First-principles data

Calculations on SnGe3SeTe3 (Pm) with r2SCAN+rVV10+SOC yield a hole conductivity effective mass (directional harmonic mean) of 0.425 mₑ.
With GGA-PBEsol, we obtain for Pt4I5Br3 (P1) (remark: doubtful) a hole conductivity effective mass (directional harmonic mean) of 0.760 mₑ.
With HSE, we obtain for K2Na2Mg3ZnP4 (Fmm2) a hole conductivity effective mass (directional harmonic mean) of 0.696 mₑ, a G$_{H}$ of 19.45 GPa, an E$_{VRH}$ of 48.54 GPa, a highest Γ-point phonon frequency of the simulation cell of 357.1 cm⁻¹, an excess enthalpy over a mechanical mixture of P4mm KNaMg$_{2}$P$_{2}$ and P4mm KNaZn$_{2}$P$_{2}$ of 0.235 meV/atom and a Poisson's ratio ν$_{H}$ in the Hill approximation of 0.248.
With r²SCAN, we obtain for LiBeAs (P63/mmc) a hole conductivity effective mass (directional harmonic mean) of 0.373 mₑ.
Calculations on BeZn$_{4}$Se$_{5}$ (I$\bar{4}$) with MS2 yield a hole conductivity effective mass (directional harmonic mean) of 0.315 mₑ.
With GGA-PBEsol, we obtain for KScIn2Br6 (R3) a hole conductivity effective mass (directional harmonic mean) of 1.556 mₑ, a G$_{H}$ of 3.08 GPa, an E$_{VRH}$ of 8.59 GPa, a C11 of 23.41 GPa and a C12 of 19.25 GPa.
Calculations on Cd$_{2}$MgSTe$_{2}$ (I$\bar{4}$m2) with MGGAC yield a hole conductivity effective mass (directional harmonic mean) of 0.450 mₑ.
Calculations on AlB$_{4}$N$_{3}$P$_{2}$ (R3m) with LAK yield a hole conductivity effective mass (directional harmonic mean) of 0.376 mₑ.
With TASK, we obtain for Sr$_{2}$TaNbF$_{14}$ (Pm) (remark: doubtful) a hole conductivity effective mass (directional harmonic mean) of 4.378 mₑ.
With GGA-PBEsol, we obtain for MgSc$_{2}$GeO$_{6}$ (R$\bar{3}$) a hole conductivity effective mass (directional harmonic mean) of 2.817 mₑ, a G$_{H}$ of 82.86 GPa, an E$_{VRH}$ of 208.3 GPa, a C11 of 301.7 GPa and a C12 of 121.2 GPa.
Calculations on In$_{2}$Ga$_{2}$SSe$_{3}$ (Cm) with LDA yield a hole conductivity effective mass (directional harmonic mean) of 0.162 mₑ, a G$_{H}$ of 17.89 GPa, an E$_{VRH}$ of 45.09 GPa and a Poisson's ratio ν$_{H}$ in the Hill approximation of 0.260.
Calculations on KLiCdO$_{2}$ (P3m1) with optB86b-vdW yield a hole conductivity effective mass (directional harmonic mean) of 0.991 mₑ.
Calculations on Zr2TiSiO8 (Imm2) with GGA-PBEsol yield a hole conductivity effective mass (directional harmonic mean) of 1.761 mₑ.
Calculations on AuGaS$_{2}$ (R$\bar{3}$m) with r²SCAN yield a hole conductivity effective mass (directional harmonic mean) of 0.551 mₑ, a G$_{H}$ of 25.72 GPa, an E$_{VRH}$ of 69.94 GPa, a C11 of 109.5 GPa and a C12 of 41.03 GPa.
Calculations on Sr2SI2 (R-3m) with rVV10 yield a hole conductivity effective mass (directional harmonic mean) of 0.608 mₑ, a G$_{H}$ of 11.96 GPa, an E$_{VRH}$ of 30.42 GPa, a C11 of 46.27 GPa and a C12 of 13.43 GPa.
With r²SCAN, we obtain for RbCN (Pmmn) a hole conductivity effective mass (directional harmonic mean) of 3.684 mₑ.